Calculated properties

formula & symmetry & system & functional & remark & result \\
\hline
atomic H adsorbed on α-quartz SiO2(0001) with 9.7 F per nm² & - & coverage 0.70 per nm² & r²SCAN+rVV10 & - & substrate deformation energy E_def,sub 0.00 eV; interaction term of the adsorption energy, with adsorbate and surface in their deformed geometries -0.07 eV; dispersion component of the adsorption energy from the nonlocal correlation functional -0.03 eV; ΔZPVE upon adsorption 0.03 eV; largest harmonic wavenumber of the adsorbed species 210 cm⁻¹ \\
m-HfO₂ & - & vacant O site adjacent to an In-on-Hf substitution, charge +2, spin 1/2, on the O site with 3 Hf at a mean 2.08 Å, about C1 symmetry, nucleus: In with 6 O at 2.09 to 2.22 Å, part of the defect, 2.2 Å from the atom with the most spin & r²SCAN on HSE06 geometries & the isotropic part lacks core polarization & isotropic hyperfine coupling constant a_iso for ¹¹⁵In -129 MHz; axial hyperfine parameter b for indium-115 (with A∥ = a + 2b) 1.95 MHz \\
ZnGaInO₄ & P2/m, No. 10 & Zn-on-Ga antisite defect adjacent to a W-on-In substitution, with its cations ordered, in its lowest form at each charge & DD-r²SCAN & its two charges lie on unlike sites or axes; not checked against measurements & charge-state transition level (+1/0) referenced to the VBM 3.33 eV; pressure coefficient of ε(+1/0) − EV -18 meV/GPa; d(EC − ET)/dp, +1/0 level 41 meV/GPa \\
bare Ru(0001) slab & - & reaction Ru(EtCp)(NC4H4) → C11H12NRu* + H* (by C-H scission; Ru(EtCp)(NC4H4) = (ethylcyclopentadienyl)(pyrrolyl)ruthenium) at a full inhibitor layer of aniline (bound by aniline → C6H6N* + ½ H2; 1.9 per nm²), 1.57 nm² cell & rev-vdW-DF2//r²SCAN+rVV10 & not checked against measurements; a spectator ligand has slipped on or left its metal; no path to this product was searched; the inhibitors move aside, over an unknown barrier & reaction energy to the adsorbed products, relative to the separated reactants -1.53 eV \\